When MgO (rock-salt, Fm-3m) is measured, the band gap is 7.8 eV (approximate). Calculations on MgO [P3m1] with HSE06 hybrid DFT yield a calculated minimum direct energy gap of 5.238 eV.